Computed values

| crystal | system | method | remark | adsorption energy (negative if bound) [eV] |
|---|---|---|---|---|
| SH on hydroxylated α-cristobalite SiO2(101) with 4.9 Q3 silanols per nm² | undissociated, 0.61 molecules/nm² | ωB97M-V//r²SCAN+rVV10 | the same calculation in r2SCAN+rVV10 missed its lab check | -0.26 |
| HNEt2 adsorbed on Si(100)-(2×1), with one Cl on each dimer atom | undissociated, 0.85 molecules/nm² | ωB97M-V//r²SCAN+rVV10 | not checked against measurements | -0.39 |